1. rhombohedral barium titanate (11-20) covered by cubic FeCo (110): r²SCAN+rVV10 with HSE06 band edges (remark: this method failed a lab check: a barrier's change between two metals on one substrate) n-type SBH 0.24 eV, p-type SBH 3.42 eV
2. cubic indium arsenide (110) on top of orthorhombic zinc orthostannate (010) [spinel (110)]: r²SCAN+rVV10 with HSE06 band edges valence-band edge of InAs above that of Zn2SnO4 2.00 eV, conduction-band edge of InAs above that of Zn2SnO4 -0.53 eV
3. PtSn deposited on 4H-SiC (0001): r²SCAN specific interfacial energy 1.34 J m-2
4. rhombohedral KPrTe2 (10-14) on top of cubic aluminum phosphide (110): r²SCAN+rVV10 with HSE06 band edges (remark: 4f levels left out) valence-band edge of KPrTe2 above that of AlP 1.08 eV, conduction-band edge of KPrTe2 above that of AlP 0.42 eV
5. amorphous silica/gallium nitride (10-10): r²SCAN with dielectric-dependent hybrid r²SCAN band edges (remark: a learned potential made the glass; not checked against measurements) valence-band edge of GaN above that of SiO2 2.61 eV, IPE threshold 7.06 eV [lab value: the interface of SiO2 with GaN (2H): valence band offset = 2 eV (GaN's edge is the higher, (0001) face)]
6. cubic ceria (111) on top of cubic germanium (111): r²SCAN+rVV10 with HSE06 band edges valence-band edge of CeO2 above that of Ge -2.06 eV, conduction-band edge of CeO2 above that of Ge 0.75 eV
7. TiN(001) on BN(110) (zinc blende structure): r²SCAN+rVV10 equilibrium interface separation d_eq 2.46 angstrom
8. Fm-3m PaN(110) on Pnma SrH2(011): r²SCAN+rVV10 minimum atom–atom distance between film and substrate 2.27 angstrom, interfacial dipole shift 0.60 eV